Task: estimate the PBEsol result for CaCuO₂ in Cmmm, No. 65 (+1% uniaxial strain along [001]).
Answer: mean atomic volume 11.6 Å³ per atom

Task: estimate the PET-OMat-S (machine-learned potential) result for Ba₂CdPb₇ in P4̄m2, No. 115.
Answer: mean atomic volume 36.9 Å³ per atom

Q: What does PET-OMAD-S (machine-learned potential) give for Pt₇Al in Fm3̄m, No. 225 (at 2 GPa)?
A: The mean atomic volume is 14.7 Å³ per atom.

Q: What does PET-OMat-S (machine-learned potential) give for Ba₄PtNi in C2/m, No. 12?
A: The mean atomic volume is 45.2 Å³ per atom.

Q: What does r2SCAN give for Ca₄Se₃ in R3̄m, No. 166 (+0.5% biaxial strain in the (11-20) plane)?
A: The mean atomic volume is 29.3 Å³ per atom.

Q: What does r2SCAN give for Mg₂Ti₂Ir₂InAl in P4̄m2, No. 115 (-1% biaxial strain in the (001) plane)?
A: The mean atomic volume is 15.7 Å³ per atom.

Q: What does r2SCAN+SOC give for Ti₃NbSiC₂ in Cmcm, No. 63?
A: The mean atomic volume is 12.9 Å³ per atom.

Task: estimate the SevenNet-l3i5 (machine-learned potential) result for ullmannite-type IrBiSe (-1.6% uniaxial strain along [111]).
Answer: mean atomic volume 21.6 Å³ per atom